Relaxed structures from a DFT study of the aqueous equilibrium [Ce(H3SiO4)(H2O)7]³⁺ ⇌ [Ce(H3SiO4)(OH)(H2O)6]²⁺ + H⁺; ligand, in any protonation state: silicate

They can include metastable forms and fragments. Learned potentials proposed many of the starting structures.

A dissolved species (1 Ce, 16 H, 11 O and 1 Si atoms, charge +2, singlet), relaxed in B3LYP-D4 in a continuum of water:
29
pbc="F F F"
Ce 0.813 -0.518 -0.107
O -3.411 -0.533 -2.38
Si -2.605 -0.025 -1.054
O -1.073 -0.506 -1.141
O -2.681 1.619 -0.906
O -3.172 -0.674 0.35
O 1.497 -2.259 -1.021
O 0.414 0.574 2.186
O -0.822 -1.872 1.265
O 2.871 0.852 0.386
O 0.137 1.949 -0.473
O 2.169 -1.723 1.687
O 1.691 0.352 -2.31
H -0.639 -1.936 2.216
H 2.97 -2.17 1.368
H 0.737 1.485 2.264
H 3.084 0.96 1.327
H 0.414 2.578 0.211
H 2.394 -2.626 -0.943
H -2.948 2.15 -1.672
H 2.564 0.032 -2.588
H -4.029 -0.414 0.719
H -4.355 -0.335 -2.479
H -0.529 0.616 2.415
H 2.456 -1.166 2.428
H -0.831 2.068 -0.576
H 2.892 1.745 0.005
H 1.734 1.321 -2.354
H -1.743 -1.542 1.177

A dissolved species (1 Ce, 14 H, 10 O and 1 Si atoms, charge +2, singlet), relaxed in B3LYP-D4 in a continuum of water:
26
pbc="F F F"
Ce 0.178 -0.484 0.961
O 0.415 1.545 0.347
Si 0.038 2.567 -0.846
O -1.618 2.55 -0.882
O 0.637 4.044 -0.494
O 0.645 2.109 -2.299
O 0.082 0.004 2.974
O 1.533 -2.368 1.928
O -1.259 -2.537 0.825
O -0.106 -0.703 -1.575
O 2.47 -0.491 -0.028
O -2.145 0.278 0.536
H 0.529 4.773 -1.123
H 1.117 -2.853 2.66
H -0.027 -0.669 3.669
H -1 -0.973 -1.844
H -2.183 1.087 -0.029
H -0.779 -3.38 0.774
H 2.884 -1.34 -0.255
H -2.099 2.913 -1.64
H 0.469 1.177 -2.524
H -2.782 -0.353 0.166
H 0.495 -1.359 -1.965
H 2.613 0.092 -0.792
H 1.847 -3.045 1.307
H -1.956 -2.585 0.15

A dissolved species (1 Ce, 16 H, 11 O and 1 Si atoms, charge +2, singlet), relaxed in B3LYP-D4 in a continuum of water:
29
pbc="F F F"
Ce -0.404 -0.598 0.611
O 1.939 0.38 -4.104
Si 1.779 0.083 -2.513
O 0.256 0.235 -1.912
O 2.183 -1.477 -2.313
O 2.651 1.139 -1.599
O 0.822 -1.86 0.054
O 1.408 1.17 0.88
O 0.64 -1.06 2.893
O -2.232 -1.241 -1.023
O -1.8 0.676 2.379
O -1.364 1.734 -0.371
O -1.88 -2.361 1.709
H 1.985 1.295 -4.422
H -0.192 1.099 -1.826
H 1.816 -1.852 -1.476
H 3.604 1.249 -1.739
H 1.059 2.051 1.09
H 1.965 1.288 0.076
H 0.55 -0.354 3.553
H 1.589 -1.261 2.857
H -2.139 -0.806 -1.886
H -3.149 -1.08 -0.746
H -1.699 0.394 3.303
H -1.674 1.638 2.384
H -2.328 1.772 -0.478
H -1.129 2.528 0.135
H -2.765 -2.054 1.964
H -1.492 -2.729 2.519

A dissolved species (1 Ce, 12 H, 9 O and 1 Si atoms, charge +2, singlet), relaxed in B3LYP-D4 in a continuum of water:
23
pbc="F F F"
Ce 0.074 -0.585 1.193
O -1.355 0.29 -0.109
Si -1.513 1.167 -1.457
O -0.71 2.569 -1.134
O -0.777 0.281 -2.631
O -3.043 1.439 -1.948
O -0.894 -0.249 2.985
O 1.035 1.638 0.785
O -0.622 -2.924 1.125
O 2.459 -0.846 1.828
O 0.935 -1.193 -1.057
H -0.638 3.274 -1.795
H -0.699 0.606 -3.541
H -3.595 2.076 -1.469
H -0.476 -0.47 3.837
H 0.578 2.182 0.1
H 1.989 1.708 0.618
H -0.81 -3.426 1.936
H -0.205 -3.544 0.503
H 2.775 -1.756 1.965
H 3.129 -0.411 1.274
H 1.889 -1.075 -1.2
H 0.475 -0.748 -1.808

A dissolved species (1 Ce, 16 H, 11 O and 1 Si atoms, charge +2, singlet), relaxed in B3LYP-D4 in a continuum of water:
29
pbc="F F F"
Ce -0.683 0.668 -0.325
O 2.005 -1.818 0.871
Si 2.577 -0.906 -0.394
O 1.33 0.064 -0.72
O 3.055 -1.835 -1.652
O 3.96 -0.127 -0.01
O -1.071 2.15 -1.728
O -0.738 -1.894 0.092
O -3.107 -0.062 -0.541
O 0.287 0.165 2.006
O 0.643 2.651 0.539
O -0.93 -0.624 -2.509
O -2.126 1.874 1.379
H 2.569 -2.498 1.271
H 2.395 -2.38 -2.106
H 3.947 0.52 0.712
H -0.456 2.481 -2.405
H -1.431 -2.159 0.719
H 0.107 -2.181 0.493
H -3.573 -0.29 0.28
H -3.232 -0.824 -1.13
H -0.39 -0.066 2.662
H 0.891 -0.604 1.963
H 0.97 2.494 1.44
H 0.16 3.492 0.577
H -1.69 -0.372 -3.056
H -1.027 -1.576 -2.343
H -2.82 1.357 1.821
H -1.621 2.296 2.093

A dissolved species (1 Ce, 14 H, 10 O and 1 Si atoms, charge +2, singlet), relaxed in B3LYP-D4 in a continuum of water:
26
pbc="F F F"
Ce -0.705 0.385 -0.507
O 0.006 -1.532 0.088
Si 1.13 -2.58 0.582
O 2.551 -1.808 0.238
O 1.008 -2.981 2.164
O 1.041 -4.047 -0.136
O -1.605 -0.385 -2.213
O -2.207 -0.33 1.357
O -2.536 2.101 -0.189
O 0.325 1.621 1.41
O -0.219 2.381 -1.979
O 1.689 0.378 -1.108
H 3.403 -2.257 0.353
H 1.032 -2.274 2.826
H 1.092 -4.096 -1.102
H -2.181 0.172 -2.767
H -1.806 -0.969 1.969
H -2.667 0.322 1.911
H -2.746 2.39 0.714
H -2.441 2.914 -0.713
H 1.131 2.122 1.197
H -0.257 2.239 1.882
H 0.163 3.147 -1.52
H 0.38 2.2 -2.723
H 2.196 1.204 -1.08
H 2.224 -0.316 -0.653

A dissolved species (1 Ce, 14 H, 10 O and 1 Si atoms, charge +2, singlet), relaxed in B3LYP-D4 in a continuum of water:
26
pbc="F F F"
Ce 0.184 -0.058 0.044
O -0.717 0.67 -1.81
Si -2.084 -0.232 -1.758
O -1.678 -1.07 -0.403
O -2.372 -1.151 -3.078
O -3.468 0.63 -1.634
O 0.646 -2.458 0.632
O 1.605 -0.991 -1.764
O 2.582 -0.184 0.957
O 1.17 2.23 -0.053
O -1.61 1.53 0.914
O 0.001 -0.277 2.535
H -1.687 -1.776 -3.361
H 1.768 -0.417 -2.531
H 3.253 0.212 0.377
H -0.108 -2.943 1.004
H 0.575 2.963 -0.284
H -2.161 1.171 1.628
H 0.677 -0.825 2.968
H -3.513 1.265 -0.903
H -1.264 2.374 1.248
H 2.459 -1.396 -1.539
H 2.699 0.247 1.82
H 1.694 2.534 0.706
H -0.034 0.553 3.038
H 1.384 -2.6 1.248

A dissolved species (1 Ce, 12 H, 9 O and 1 Si atoms, charge +2, singlet), relaxed in B3LYP-D4 in a continuum of water:
23
pbc="F F F"
Ce 0.777 0.557 -0.632
O 0.543 -1.35 0.248
Si -0.242 -2.486 1.095
O 0.631 -3.113 2.325
O -1.597 -1.703 1.628
O -0.599 -3.819 0.221
O 2.614 0.327 -1.556
O -0.55 0.158 -2.654
O 0.076 2.876 -1.225
O -1.36 0.73 0.52
O 1.71 1.795 1.26
H -0.253 0.515 -3.507
H 1.107 2.245 1.876
H -0.735 2.98 -1.751
H 3.017 1.054 -2.066
H -1.977 1.472 0.611
H -1.106 -3.718 -0.598
H 0.951 -2.522 3.023
H -2.264 -2.165 2.158
H 2.456 2.401 1.115
H 0.011 3.523 -0.503
H -1.694 -0.048 1.03
H -1.512 0.294 -2.619

A dissolved species (1 Ce, 12 H, 9 O and 1 Si atoms, charge +2, singlet), relaxed in B3LYP-D4 in a continuum of water:
23
pbc="F F F"
Ce 0.77 0.553 -0.635
O 0.545 -1.368 0.221
Si -0.259 -2.492 1.066
O 0.555 -3.051 2.367
O -1.658 -1.722 1.491
O -0.535 -3.866 0.227
O 2.632 0.353 -1.51
O -0.575 0.152 -2.643
O 0.034 2.864 -1.22
O -1.237 0.839 0.763
O 1.735 1.795 1.239
H -0.3 0.544 -3.489
H 1.143 2.272 1.845
H -0.791 2.951 -1.727
H 3.043 1.095 -1.99
H -1.97 1.341 0.37
H -1.009 -3.814 -0.617
H 0.841 -2.421 3.045
H -2.296 -2.14 2.089
H 2.507 2.368 1.1
H -0.032 3.503 -0.491
H -1.606 -0.02 1.089
H -1.54 0.262 -2.592

A dissolved species (1 Ce, 12 H, 9 O and 1 Si atoms, charge +2, singlet), relaxed in B3LYP-D4 in a continuum of water:
23
pbc="F F F"
Ce 0.759 0.555 -0.654
O 0.531 -1.366 0.2
Si -0.241 -2.482 1.085
O 0.663 -3.104 2.295
O -1.565 -1.671 1.651
O -0.646 -3.822 0.244
O 2.599 0.323 -1.565
O -0.552 0.153 -2.687
O 0.067 2.878 -1.242
O -1.469 0.717 0.409
O 1.651 1.769 1.272
H -0.226 0.482 -3.541
H 1.041 2.201 1.892
H -0.752 2.98 -1.755
H 3.003 1.049 -2.076
H -1.666 1.523 0.913
H -1.185 -3.729 -0.555
H 1.01 -2.508 2.975
H -2.242 -2.122 2.178
H 2.4 2.377 1.154
H 0.007 3.518 -0.513
H -1.681 -0.057 0.989
H -1.507 0.334 -2.67

A dissolved species with 12 outer waters (1 Ce, 40 H, 23 O and 1 Si atoms, charge +2, singlet), relaxed in B3LYP-D4 in a continuum of water:
65
pbc="F F F"
Ce 0.204 -0.832 -1.171
O -2.894 -1.128 -4.756
Si -2.786 -0.576 -3.214
O -1.356 -1.051 -2.635
O -2.832 1.073 -3.177
O -4.053 -1.186 -2.37
O 1.182 -2.523 -1.859
O -1.329 0.176 0.586
O -1.38 -2.603 -0.13
O 1.808 0.813 -0.01
O -0.473 1.557 -1.823
O 1.172 -1.869 0.97
O 1.776 0.101 -2.872
H -1.532 -2.427 0.826
H 2.138 -1.724 0.995
H -1.131 1.124 0.801
H 1.472 1.168 0.829
H -0.585 2.132 -1.034
H 1.98 -2.954 -1.46
H -3.552 1.523 -2.656
H 2.679 -0.309 -2.799
H -4.155 -0.839 -1.45
H -3.687 -0.91 -5.267
H -1.377 -0.345 1.416
H 0.835 -1.545 1.819
H -1.34 1.54 -2.291
H 2.025 1.593 -0.58
H 1.926 1.058 -2.725
H -2.254 -2.537 -0.545
O 1.437 3.334 2.152
H 2.257 3.456 1.65
H 1.571 2.506 2.68
O -4.702 2.164 -1.588
H -4.552 1.524 -0.853
H -4.436 3.027 -1.237
O 1.527 0.974 3.544
H 0.55 0.863 3.656
H 1.804 0.251 2.961
O 3.848 -0.984 0.296
H 3.23 -0.216 0.23
H 4.534 -0.727 0.932
O -1.698 -1.705 2.554
H -0.983 -2.043 3.152
H -2.54 -2.013 2.923
O -0.748 2.787 0.66
H -1.436 3.432 0.881
H 0.056 3.045 1.185
O 0.404 -2.325 4.152
H 0.921 -1.516 4.303
H 1.047 -2.971 3.818
O 3.449 -3.608 -0.707
H 3.692 -2.773 -0.257
H 3.211 -4.217 0.009
O -1.194 0.835 3.924
H -1.595 1.537 3.387
H -1.512 0.004 3.519
O 2.403 2.68 -1.863
H 1.81 3.441 -1.967
H 3.302 3.041 -1.916
O -4.047 0.065 0.061
H -3.087 0.116 0.285
H -4.494 -0.251 0.861
O 4.251 -0.947 -2.502
H 4.951 -0.338 -2.782
H 4.288 -0.948 -1.52

A dissolved species with 12 outer waters (1 Ce, 40 H, 23 O and 1 Si atoms, charge +2, singlet), relaxed in B3LYP-D4 in a continuum of water:
65
pbc="F F F"
Ce 0.269 -1.029 -0.947
O -3.085 -1.569 -4.269
Si -2.872 -0.918 -2.78
O -1.411 -1.359 -2.254
O -2.922 0.733 -2.864
O -4.077 -1.447 -1.799
O 1.169 -2.86 -1.38
O -0.764 0.396 0.928
O -1.385 -2.445 0.359
O 2.261 0.496 -0.671
O -0.421 1.233 -1.834
O 1.523 -1.662 1.216
O 1.363 -0.607 -3.227
H -1.108 -2.71 1.268
H 2.345 -2.158 0.978
H -0.556 1.354 0.848
H 2.306 1.088 0.123
H -0.364 1.966 -1.189
H 2.026 -3.118 -0.974
H -3.547 1.201 -2.245
H 2.111 -1.206 -3.378
H -3.997 -1.118 -0.872
H -3.883 -1.338 -4.767
H -0.728 0.171 1.879
H 1.771 -0.964 1.869
H -1.336 1.227 -2.2
H 2.368 1.093 -1.456
H 1.73 0.303 -3.301
H -2.234 -1.98 0.462
O 2.44 1.941 -2.954
H 1.997 2.795 -2.708
H 3.333 2.173 -3.251
O -4.517 1.82 -0.983
H -4.229 2.697 -0.687
H -4.222 1.195 -0.278
O 1.24 4.196 -2.024
H 0.775 3.87 -1.223
H 0.541 4.559 -2.589
O 0.028 3.011 0.285
H 0.869 2.869 0.791
H -0.472 3.695 0.756
O -3.474 -0.19 0.581
H -3.7 -0.37 1.527
H -2.536 0.106 0.617
O -0.89 -0.483 3.691
H -0.928 -0.324 4.647
H -0.7 -1.447 3.576
O -0.262 -2.955 2.795
H -0.071 -3.817 3.192
H 0.553 -2.666 2.316
O 3.546 -3.069 0.104
H 4.138 -3.734 0.485
H 4.117 -2.355 -0.281
O 4.66 -0.881 -1.011
H 3.846 -0.347 -0.853
H 5.359 -0.43 -0.513
O 2.293 2.183 1.458
H 2.159 1.557 2.214
H 3.085 2.703 1.659
O 1.809 0.202 3.206
H 0.881 0.056 3.5
H 2.369 0.001 3.971
O -3.698 -0.71 3.244
H -4.152 -0.041 3.78
H -2.742 -0.584 3.435

A dissolved species with 12 outer waters (1 Ce, 42 H, 24 O and 1 Si atoms, charge +2, singlet), relaxed in B3LYP-D4 in a continuum of water:
68
pbc="F F F"
Ce -0.81 -0.207 -0.722
O -5 0.513 -2.871
Si -4.36 0.34 -1.371
O -2.756 0.305 -1.475
O -4.944 1.559 -0.453
O -4.747 -1.135 -0.718
O -0.441 -1.229 -2.481
O -1.594 0.06 1.736
O -2.267 -2.2 -0.144
O 1.246 0.58 0.829
O -1.203 2.22 -0.243
O 0.667 -2.168 0.091
O 0.854 1.234 -1.983
H -2.204 -2.445 0.808
H 1.573 -1.879 -0.129
H -0.879 0.459 2.256
H 1.967 0.221 0.265
H -0.675 2.673 0.461
H 0.434 -1.608 -2.752
H -4.543 1.676 0.447
H 1.669 0.687 -1.893
H -5.658 -1.343 -0.464
H -5.924 0.79 -2.96
H -1.776 -0.822 2.155
H 0.686 -2.377 1.063
H -2.131 2.395 -0.029
H 1.345 1.543 0.78
H 1.08 2.085 -1.536
H -3.214 -1.979 -0.294
O 2.807 -0.58 -1.172
H 2.677 -1.252 -1.884
H 3.749 -0.287 -1.188
O -1.946 -2.469 2.559
H -1.013 -2.713 2.783
H -2.515 -2.801 3.268
O -3.688 1.841 1.938
H -4.259 1.592 2.682
H -2.969 1.163 1.917
O 0.713 -2.705 2.746
H 1.287 -3.413 3.076
H 1.053 -1.853 3.13
O 1.409 -0.213 3.461
H 2.288 -0.043 3.832
H 1.443 0.125 2.535
O 0.121 3.679 1.626
H -0.754 3.975 1.995
H 0.56 3.197 2.344
O 0.903 -4.455 -1.503
H 1.492 -5.078 -1.05
H 0.731 -3.744 -0.845
O 4.05 2.568 0.505
H 3.235 2.918 0.075
H 3.734 2.146 1.319
O 2.991 -2.827 -5.548
H 2.59 -3.579 -6.012
H 3.942 -3.018 -5.554
O -2.402 4.276 2.377
H -2.892 3.426 2.268
H -2.573 4.553 3.29
O 1.988 -2.403 -3.014
H 2.344 -2.597 -3.913
H 1.747 -3.263 -2.601
O 5.246 0.637 -1.044
H 5.936 0.218 -0.509
H 4.872 1.352 -0.469
O 1.719 3.539 -0.671
H 1.144 3.805 0.08
H 1.847 4.338 -1.204

A dissolved species with 12 outer waters (1 Ce, 42 H, 24 O and 1 Si atoms, charge +2, singlet), relaxed in B3LYP-D4 in a continuum of water:
68
pbc="F F F"
Ce -0.232 -0.074 -0.521
O -4.031 -0.909 -3.307
Si -3.538 -0.483 -1.822
O -1.925 -0.406 -1.814
O -4.152 1.001 -1.396
O -4.062 -1.57 -0.688
O 1.058 -1.485 -1.293
O -1.593 0.385 1.641
O -1.319 -2.231 0.195
O 1.106 1.862 0.377
O -1.673 2.174 -0.685
O 1.187 -0.76 1.54
O 0.753 1.071 -2.497
H -0.997 -2.616 1.042
H 1.119 -0.069 2.218
H -1.213 1.199 2.048
H 0.764 2.124 1.263
H -1.739 2.645 0.161
H 2.047 -1.557 -1.259
H -4.462 1.039 -0.463
H 1.715 1.131 -2.29
H -4.343 -1.155 0.155
H -5.005 -0.943 -3.501
H -1.585 -0.281 2.369
H 0.724 -1.558 1.928
H -2.595 1.942 -0.936
H 1.262 2.713 -0.106
H 0.431 1.998 -2.643
H -2.293 -2.237 0.188
O 3.292 1.048 -1.352
H 3.595 0.109 -1.318
H 2.809 1.188 -0.517
O 4.095 3.548 -2.055
H 4.902 3.827 -1.596
H 3.983 2.593 -1.829
O 3.61 -2.104 1.629
H 4.28 -1.648 2.161
H 2.822 -1.511 1.634
O -0.057 -2.927 2.488
H -0.55 -2.552 3.247
H 0.709 -3.461 2.813
O -0.295 3.585 -2.657
H -0.936 3.24 -1.999
H 0.411 3.979 -2.096
O -1.746 -1.279 3.88
H -1.52 -0.781 4.682
H -2.657 -1.584 4.026
O 3.782 -1.623 -1.101
H 3.886 -1.884 -0.158
H 4.282 -2.276 -1.645
O -4.351 0.405 1.275
H -4.861 0.641 2.064
H -3.399 0.5 1.515
O 5.129 -3.406 -2.71
H 4.948 -4.334 -2.49
H 6.095 -3.328 -2.658
O -6.662 -1.003 -3.893
H -7.066 -0.12 -3.911
H -7.18 -1.494 -3.235
O 1.726 4.207 -0.896
H 2.629 4.08 -1.288
H 1.779 5.001 -0.343
O 2.306 -4.187 2.991
H 2.864 -3.495 2.563
H 2.628 -4.244 3.903
O -0.225 2.525 2.693
H -0.603 3.418 2.696
H 0.135 2.394 3.584
